First-principles data

[PET-OMat-S (machine-learned potential)] Cs3Au3P2 (#166) (remark: without LO-TO splitting): top zone-centre optical mode = 296 cm⁻¹